Simulation summary

[HSE06-D3//r2SCAN+rVV10] SiCl4 adsorbed on Ge(100)-(2×1), with one H on each dimer atom, coverage 0.78 per nm², intact (remark: not checked against measurements): ΔE_ads (negative means binding) = -0.50 eV
[HSE06 on r2SCAN+rVV10 geometries] polar orthorhombic ZrO2 (space group 29) with cation-site Ba at 3.12% and compensating O vacancies on 1.56% of the O sublattice, (001) film, ε_xx = ε_yy = -2%, single SQS cell (Zr31BaO63), lowest unconstrained switching pathway found, 32 f.u. switched: computed E_g (at the transition state) = 5.3 eV
[r2SCAN+rVV10] N/Ir(111) with 5.2 N atoms nm⁻² adsorbed on the originally clean surface, 0.76 nm² supercell (remark: this method missed its lab check on level shifts): electronic work function = 6.04 eV, modification-induced work function change, ΔΦ = 0.39 eV
[PBEsol] polar orthorhombic ZrO2 (space group 29) with cation-site Y at 6.25% and compensating O vacancies on 1.56% of the O sublattice, (001) thin film, in-plane biaxial strain +2%, one Zr30Y2O63 quasirandom supercell, homogeneous ferroelectric switching along the Pbcm path in which O²⁻ penetrates the cation planes (remark: the same calculation in r2SCAN+rVV10 missed its lab check; real films switch at far lower fields): intrinsic coercive field from the maximum slope of the switching path, forward = 14.9 MV/cm, intrinsic coercive field for backward switching, from the steepest slope of the energy path = 14.4 MV/cm